First-principles data

| crystal | symmetry | system | functional | remark | result | observed |
|---|---|---|---|---|---|---|
| Zn4P6N12S | I-43m, cubic | negative charge carriers (e⁻) | HSE06 with spin–orbit coupling | - | S (600 K, doping 1e+18 cm⁻³) -596 μV K⁻¹; S (600 K, doping 1e+19 cm⁻³) -399 μV K⁻¹; S (600 K, doping 1e+20 cm⁻³) -214 μV K⁻¹; S (600 K, doping 1e+21 cm⁻³) -103 μV K⁻¹ | - |
| InGa2AlO6 | C2/c | at 600 K | r2SCAN | - | cubic force at classical thermal amplitudes (% of harmonic) 20; percent 4-phonon contribution to τ⁻¹ of heat-carrying phonons 7; coherences' conductivity κC as a percentage of total lattice thermal conductivity 9 | - |
| YCrTiO5 | Pbam, orthorhombic | - | r²SCAN+U | - | phonon cut-off frequency ν_max 886 cm-1; phonon band centre 388 cm-1; Debye temperature from the first moment of the phonon density of states 745 K; largest phonon DOS gap 42 cm-1; zero-point vibrational energy (ZPVE) 72.2 meV per atom; specific heat cv at 298 K 0.548 J/g·K | - |
| CaAl2O4-II | - | free holes | HSE06 with spin–orbit coupling | The holes are so heavy that they may hop rather than move in bands, which the calculation assumes | largest ratio of power factor to scattering time at 300 K 1.8 ×10¹⁰ W/(m K² s); largest ratio of power factor to scattering time at 600 K 2.6 ×10¹⁰ W/(m K² s); largest ratio of power factor to scattering time at 900 K 3.4 ×10¹⁰ W/(m K² s) | - |
| MnFe4SiB2 | I4/mcm, tetragonal | - | r2SCAN | - | Mn RMS displacement per axis at 298 K 0.055 Å; Fe RMS displacement per axis at 298 K 0.062 Å; Si RMS displacement per axis at 298 K 0.060 Å; B RMS displacement per axis at 298 K 0.068 Å | - |
| Ba5P2O2 | Ima2, orthorhombic | negative charge carriers (e⁻) | HSE06 with spin–orbit coupling | - | S (900 K, doping 1e+18 cm⁻³) -565 μV K⁻¹; S (900 K, doping 1e+19 cm⁻³) -370 μV K⁻¹; S (900 K, doping 1e+20 cm⁻³) -202 μV K⁻¹; S (900 K, doping 1e+21 cm⁻³) -87 μV K⁻¹ | - |
| Ba2ScAlS5 | Cmc21, orthorhombic | 600 K | r²SCAN+rVV10 | - | cubic force at classical thermal amplitudes (% of harmonic) 26; percent 4-phonon contribution to τ⁻¹ of heat-carrying phonons 12; coherences' conductivity κC as a percentage of total lattice thermal conductivity 13 | - |
| Li5Pt2H9 | I4/mcm | - | HSE06 with spin–orbit coupling | - | intrinsic Saa(600 K) -350 μV K⁻¹; intrinsic Saa(900 K) -245 μV K⁻¹; intrinsic Scc(600 K) -379 μV K⁻¹; intrinsic Scc(900 K) -293 μV K⁻¹ | - |
| rhombohedral BiFeO3 | R3c | - | r²SCAN+U | - | magnetization M 0.00 μB/atom | BiFeO3 (perovskite): saturation moment per atom = 0.01 μB (in a saturating field, 5 K, weak ferromagnetism of canted antiferromagnet, epitaxial film, SQUID magnetometry) |
| ordered Hg0.5Cd0.25Zn0.25S | I-42m, tetragonal | - | r2SCAN | - | wavenumber shift per unit pressure of the highest-lying mode 7.0 cm-1/GPa; Grüneisen parameter of the highest-frequency mode 1.50; γ_min for phonon modes with ω ≥ 50 cm-1 -0.5; bulk modulus 64 GPa | - |
| Gd3CdAlS7 | P63, hexagonal | - | r2SCAN | - | linear strain along a (%) per 1% increase in volume 0.34; % change in c per 1% change in cell volume 0.32 | - |
| ordered ZnSn0.5Ge0.5N2 | Pmn21, orthorhombic | 300 K | r2SCAN | - | lattice thermal conductivity along the a axis 47 W m-1 K-1; LTC along the b-axis 39 W m-1 K-1; c-axis phonon thermal conductivity kph 47 W m-1 K-1 | - |